DFT results

[rev-vdW-DF2//r²SCAN+rVV10] amorphous Si3N4 with 4.3 NH2 and 4.3 NH per nm², reaction [C4H8O]* + Ru(tmm)(CO)3 → [C4H8O]Ru(tmm)(CO)2* + CO (Ru(tmm)(CO)3 = tricarbonyl(trimethylenemethane)ruthenium) at a full inhibitor layer of butanal (bound by butanal → C4H8O*; 0.9 per nm²), 1.16 nm² cell (remark: not checked against measurements; a spectator ligand has slipped on or left its metal; its edge-sharing tetrahedra may be unusually reactive; one patch of a glass that a learned potential made; the slab has a lower form): transition-state energy (relative to the separated reactants) = 2.31 eV, activation barrier (from the adsorbed state) = 2.95 eV, reaction energy (from the separated reactants to the adsorbed products) = 2.12 eV, reaction energy (from the separated reactants to the separated products) = 2.12 eV
[optB88-vdW//r²SCAN+rVV10] a-SiO2 with an OH site density of 4.1 sites/nm², reaction [C2H3O2]* + HfCpCl3 → Cl* + [C2H3O2]Hf(C5H5)Cl2 (HfCpCl3 = trichloro(cyclopentadienyl)hafnium) at a full inhibitor layer of acetic acid (bound by AcOH + OH* → C2H3O2* + H2O; 3.4 per nm²), less one molecule per cell,, 1.45 nm² cell (remark: not checked against measurements; an unconfirmed saddle; one patch of a glass that a learned potential made; the slab has a lower form): transition-state energy (relative to the separated reactants) = -0.03 eV, activation barrier (from the adsorbed state) = 0.99 eV
[rev-vdW-DF2//r²SCAN+rVV10] hydroxyl-covered hexagonal La2O3(0001) (OH coverage 10.0 nm⁻²), reaction OH* + aniline → NHPh* + H2O, 1.20 nm² cell (remark: r2SCAN+rVV10 missed its lab check on barriers; the slab has a lower form; the surface has many forms, and lower ones may exist): transition-state energy (relative to the separated reactants) = -0.57 eV
[ωB97M-V//r²SCAN+rVV10] a-Al2O3 with an OH site density of 7.2 sites/nm², reaction [C5H7O2]* + Mo(NtBu)2(NMe2)2 → NMe2* + [C5H7O2]Mo(NtBu)2(NMe2) (Mo(NtBu)2(NMe2)2 = bis(tert-butylimido)bis(dimethylamido)molybdenum) at a full inhibitor layer of acetylacetone (enol) (bound by Hacac + OH* → C5H7O2* + H2O; 3.6 per nm²), 1.11 nm² cell (remark: not checked against measurements; a lower path may exist; from a constrained structure, not a true saddle; one patch of a glass that a learned potential made; the slab has a lower form): transition-state energy (relative to the separated reactants) = 4.98 eV
[rev-vdW-DF2//r²SCAN+rVV10] bare Ru(0001), reaction AlMe3 → AlMe2* + Me* (AlMe3 = trimethylaluminium) at a full inhibitor layer of acetic acid (bound by AcOH → C2H3O2* + ½ H2; 7.6 per nm²), less one molecule per cell,, 1.57 nm² cell (remark: not checked against measurements; the top may be a constrained point on the way into the layer): transition-state energy (relative to the separated reactants) = -0.14 eV
[r²SCAN+rVV10] hydroxylated monoclinic HfO2(-111) surface with 2.3 terminal and 2.3 bridging OH groups per nm², reaction O-H* + SiMe3(NMe2) → O-SiMe3* + HNMe2 (SiMe3(NMe2) = (dimethylamino)trimethylsilane), 1.31 nm² cell (remark: this method missed its lab check on barriers; the reference surface relaxed to a lower form): transition-state energy (relative to the separated reactants) = -0.44 eV
[r²SCAN+rVV10] bare Cu(111), reaction [C2H3O2]* + AlMe3 → Me* + [C2H3O2]AlMe2* (AlMe3 = trimethylaluminium) at a full inhibitor layer of acetic acid (bound by AcOH → C2H3O2* + ½ H2; 6.7 per nm²), less one molecule per cell,, 1.48 nm² cell (remark: not checked against measurements): transition-state energy (relative to the separated reactants) = -0.41 eV, activation barrier (from the adsorbed state) = 0.83 eV, reaction energy (from the separated reactants to the adsorbed products) = -2.14 eV
[optB88-vdW//r²SCAN+rVV10] clean W(110), reaction [C2H5O]* + MoCl5 → Cl* + [C2H5O]MoCl4 at a full inhibitor layer of ethanol (bound by EtOH → C2H5O* + ½ H2; 6.7 per nm²), 1.48 nm² cell (remark: not checked against measurements; a lower path may exist; from a constrained structure, not a true saddle): transition-state energy (relative to the separated reactants) = -0.15 eV
[r²SCAN+rVV10] Si2N2O with an amorphous structure, reaction Si-N + HF → Si-F + H-N of one molecule with one Si-N bond, at one 1.75 Å bond picked for a low transition state, with the attacked Si bonded to 4 N, and the leaving N to 3 Si at angles of 115° and 154° to the bond (remark: barely checked against measurements; a learned potential made the glass; probably about 0.2 eV too low, to judge by coupled cluster on molecules; the attacked bond doesn't fully break): transition-state energy (relative to the free gas and the empty glass) = -0.05 eV, activation barrier (from the molecule's lowest state beside the bond) = 0.39 eV
[rev-vdW-DF2//r²SCAN+rVV10] pristine TiN(100), reaction [C4H9S]* + Ru(C6H6)(chd) → [C4H9S]Ru(C6H6)* + chd (Ru(C6H6)(chd) = (benzene)(1,3-cyclohexadiene)ruthenium) at a full inhibitor layer of butanethiol (bound by BuSH → C4H9S* + ½ H2; 5.6 per nm²), less one molecule per cell,, 1.78 nm² cell (remark: not checked against measurements; a higher saddle may lie on the way; from a constrained structure, not a true saddle; the reference layer relaxed to a lower form): transition-state energy (relative to the separated reactants) = 3.83 eV, activation barrier (from the adsorbed state) = 4.38 eV
[PBE0-D3(BJ) on r²SCAN+rVV10 geometries] organosilicate glass (SiCOH) with CH2 as a quarter of its bridges (modelled as Si32C16O48H32), reaction Si-O + H2 → Si-H + H-O of one molecule with one Si-O bond, at one 1.63 Å bond picked as typical, with the attacked Si bonded to 4 O, and the leaving O to 2 Si at an angle of 144° to the bond (remark: barely checked against measurements; the glass is a bond-switching model; probably about 0.2 eV too low, to judge by coupled cluster on molecules): transition-state energy (relative to the free gas and the empty glass) = 2.81 eV, activation barrier (from the molecule's lowest state beside the bond) = 2.93 eV
[rev-vdW-DF2//r²SCAN+rVV10] bare WC(0001), ending in W, reaction Ru(EtCp)2 → C14H17Ru* + H* (by C-H scission; Ru(EtCp)2 = bis(ethylcyclopentadienyl)ruthenium) at a full inhibitor layer of aniline (bound by aniline → C6H6N* + ½ H2; 3.4 per nm²), less one molecule per cell,, 0.88 nm² cell (remark: not checked against measurements): transition-state energy (relative to the separated reactants) = -0.55 eV, shift of the transition-state energy by the inhibitor (inhibited less uninhibited surface, each at its best site) = 1.93 eV, reaction energy (from the separated reactants to the adsorbed products) = -1.51 eV
[r²SCAN on r²SCAN+rVV10 geometries] amorphous silicon oxyfluoride (SiOF) whose F atomic fraction is 7% (represented by Si36F8O68), reaction Si-F + NH3 → Si-NH2 + HF of one molecule with one Si-F bond, at one 1.58 Å bond picked as typical, with the attacked Si bonded to F at 1.58, O at 1.61, O at 1.61 and O at 1.61 Å, and the leaving F to 1 Si (remark: barely checked against measurements; the glass is a bond-switching model; probably about 0.2 eV too low, to judge by coupled cluster on molecules): transition-state energy (relative to the free gas and the empty glass) = 1.00 eV, activation barrier (from the molecule's lowest state beside the bond) = 1.34 eV
[r²SCAN on r²SCAN+rVV10 geometries] amorphous SiCN:H with a hydrogen content of 39 at.% (simulation cell Si36N22C28H54), reaction Si-N + HBr → Si-Br + H-N of one molecule with one Si-N bond, at one 1.77 Å bond picked as typical, with the attacked Si bonded to 1 N and 3 C, and the leaving N to 3 Si at angles of 113° and 119° to the bond (remark: barely checked against measurements; the glass is a bond-switching model; probably about 0.2 eV too low, to judge by coupled cluster on molecules; the highest of 2 saddles): transition-state energy (relative to the free gas and the empty glass) = 1.32 eV
[rev-vdW-DF2//r²SCAN+rVV10] bare Co(0001), reaction Ru(EtCp)2 → Ru(EtCp)* + EtCp* (Ru(EtCp)2 = bis(ethylcyclopentadienyl)ruthenium) at a full inhibitor layer of aniline (bound by aniline → C6H6N* + ½ H2; 2.0 per nm²), less one molecule per cell,, 1.47 nm² cell (remark: not checked against measurements; from a constrained structure, not a true saddle; the top may be a constrained point on the way into the layer): transition-state energy (relative to the separated reactants) = -0.32 eV, activation barrier (from the adsorbed state) = 0.55 eV, shift of the transition-state energy by the inhibitor (inhibited less uninhibited surface, each at its best site) = 0.07 eV
[HSE06-D3(BJ)//r²SCAN+rVV10] monoclinic ZrO2(-111), hydroxylated (4.5 bridging OH per nm²), reaction O-H* + HfCl4 → O-HfCl3* + HCl, 1.33 nm² cell (remark: r2SCAN+rVV10 missed its lab check on barriers; a higher saddle may lie on the way; an unconfirmed saddle; the saddle covers only part of the step; the saddle may be that of another motion): transition-state energy (relative to the separated reactants) = -2.81 eV
[r²SCAN+rVV10] clean Mo(110), reaction [O]* + Ru(tmm)(CO)3 → [O]Ru(tmm)(CO)2* + CO (Ru(tmm)(CO)3 = tricarbonyl(trimethylenemethane)ruthenium) at a full inhibitor layer of acetic acid (bound by AcOH → C2H3O* + O* + ½ H2; 3.9 per nm²), less one molecule per cell,, 1.54 nm² cell (remark: not checked against measurements; from a constrained structure, not a true saddle; the top may be a constrained point on the way into the layer): transition-state energy (relative to the separated reactants) = -0.09 eV